Within PBE, Mo4Nb (R-3m, #166) is found to have an average volume per atom of 17 A^3/atom. BiNa2O6Sb (R3, #146) was studied in PBE, where its calculated band gap equals 1.5 eV. Mo4SSe7 (Cm, #8) was studied in PBE+D3(BJ), where its hole effective mass (harmonic mean over directions) equals 0.899 mₑ. TiPtTe4 (P2/m) was studied in PBE+D3(BJ), where its a-axis lattice constant equals 5.816 Å, its b-axis length equals 3.916 Å, its cell length c equals 6.704 Å, its ρ equals 8.194 g/cm³, its ⟨d_NN⟩ equals 2.723 Å and its lattice parameter β (conventional cell) equals 90.55 deg.